ScHfPt4Si2 (Amm2), Ge substituting for Si (next to 3 Hf and 6 Pt), 12.5% Ge by WC → D(E) averaged from about 0.4 eV below to about 0.4 eV above E_F 0.344 states/eV per atom
Cd2 S5 Se3 Zn6 (P3m1), neutral Zn self-interstitial, relative to the pure elements, supercell of 48 atoms by r2SCAN (remark: doubtful: the cells may differ in a second way, such as a distortion that only some of them made, so their differences needn't come from the stated change) → defect formation enthalpy ΔH_f 3.0 eV